r²SCAN+U predicts that 9R-barium manganite (R-3m, no. 166) has a total magnetic moment per atom of 0.00 μB/atom.